DFT results

compound	system	functional	mean length of the Al atom's bonds to the host (in the top atomic layer) [Å]	mean length of the Al atom's bonds to the host (in the second atomic layer) [Å]	mean length of the Al atom's bonds to the host (in the third atomic layer) [Å]	mean length of the Al atom's bonds to the host (in the fourth atomic layer) [Å]	mean length of the Al atom's bonds to the host (in the sixth atomic layer) [Å]	mean length of the Al atom's bonds to the host (in the top atomic layer, without that site's H) [Å]
Si(110):H	neutral Al atom on Si's site, periodic cell with a 1.25 nm² cross section	r2SCAN+rVV10	2.47	2.45	2.42	2.42	2.42	2.39